Computed values

monoclinic hafnia (P2_1/c), Si_Hf-W_Hf complex, charge -2, spin 1, about C1 symmetry, nucleus: W with 6 O at 2.02 to 2.24 Å, part of the defect and with the most spin by r²SCAN on HSE06 geometries (remark: may be spin-contaminated) → net spin within the atom's Voronoi cell 2.210 electrons